1. TlPuBr6 (thallium plutonium bromide) in R-3: DFT-HSE06 calculated band gap 1.4 eV
2. K2AgLaBr6 (potassium silver lanthanum bromide) in P21/c: DFT-HSE06 calculated band gap 4.5 eV
3. Na2ZnHf2Se6 (sodium zinc hafnium selenide) in C2/m: DFT-HSE06 calculated band gap 1.8 eV
4. C2H6CdCl2N10 in P21/c: DFT-HSE06 calculated band gap 5.4 eV
5. CePt5Sb in P-1: DFT-r2SCAN calculated band gap 0.0 eV
6. Y2NiCoO6 (yttrium nickel cobalt oxide) in R-3: DFT-HSE06 calculated band gap 1.8 eV
7. monoclinic europous iodide: DFT-HSE06 calculated band gap 3.5 eV
8. Ca3Pd2Bi3 intermetallic in Cmcm: r2SCAN+rVV10 calculated band gap 0.0 eV
9. anti-Th3P4-type La4Sb3: r2SCAN+rVV10 calculated band gap 0.0 eV; vs experiment: band gap = 0 eV (anti-Th3P4 type, a metal, no gap)
10. Ac2GeF8 in C2: DFT-HSE06 calculated band gap 5.8 eV
11. Li3Pu2Cl8 (lithium plutonium chloride) in P-1: DFT-r2SCAN calculated band gap 0.2 eV
12. CaAl2Si2O7(OH)2·H2O in Pna21: DFT-HSE06 calculated band gap 7.1 eV
13. C28H26CuN4O10 in P-1: DFT-HSE06 calculated band gap 3.8 eV
14. Ba3ZnIn4 intermetallic in Pmmn: DFT-r2SCAN calculated band gap 0.0 eV
15. Sr2AcBiO6 in P21/c: DFT-HSE06 calculated band gap 3.4 eV
16. Fr2OsO2F4 in C2/m: DFT-HSE06 calculated band gap 3.2 eV
17. Zr3N2S in P63/mmc: DFT-HSE06 calculated band gap 0.0 eV
18. InGa2AlS6 in C2/c: DFT-HSE06 calculated band gap 2.3 eV
19. Rb4ThPu3Se8 in R-3m: DFT-HSE06 calculated band gap 0.0 eV
20. Na2Al(OH)4Cl in P4/nmm: DFT-HSE06 calculated band gap 6.5 eV
21. YBiSiO5 in Pbca: DFT-HSE06 calculated band gap 5.3 eV
22. Ag3Cu4F12 (silver copper fluoride) in C2/m: r2SCAN+U calculated band gap 0.0 eV
23. Cu2CdGeSe4 in Pmn21: DFT-HSE06 calculated band gap 0.9 eV; vs experiment: band gap = 1.2 eV (orthorhombic)
24. Ba2InSbTe5 in Cmc21: r2SCAN+rVV10 calculated band gap 0.9 eV